Calculated properties

According to r²SCAN, HfZr3Pb2As2 [P3m1] has an electronic density of states near the Fermi level (within about 0.2 eV) of 0.723 states/eV per atom, an arithmetic mean of the Voigt and Reuss shear moduli of 32.04 GPa, an aggregate Young's modulus Y (VRH) of 87.24 GPa, a C11 of 117.0 GPa, a C12 of 95.42 GPa and a C13 of 94.76 GPa.
At the r²SCAN level, BaNiF6 [R-3m] (biaxially strained by +4.5% in the (0001) plane) shows a strain energy per atom of 14.08 meV/atom and a mean in-plane stress (negative in compression) of 3.722 GPa.
According to LDA, Fe10Ga5Sn [Immm] has an electronic density of states near the Fermi level (within about 0.4 eV) of 1.042 states/eV per atom, a degree of spin polarisation around E_F of -58.10 % and a largest atomic spin magnetic moment of 1.962 μB.
According to PBEsol, Mn3Co5Pd2 [P3m1] has a formation energy of 0.1 eV atom⁻¹.